{"formula": "polar Pca2₁ phase of HfO2 with 6.25 cat.% Al and compensating vacancies on 1.56% of O sites", "case": "biaxially strained (0%) (111) film, single Hf30Al2O63 SQS, coherent polarization reversal by exchange of the polar and nonpolar spacer layers", "xc": "DFT-LDA", "remark": "not checked against measurements", "energy of the switched state relative to the initial state, with the dopant sites unchanged [meV per formula unit]": 26.5, "switched charge density along c divided by two (Ps) [μC/cm²]": 47.0}